Computed values

compound	symmetry	method	vacuum work function [eV]
Zr3Zn11(011) surface	Immm, orthorhombic	DFT (r2SCAN)	4.33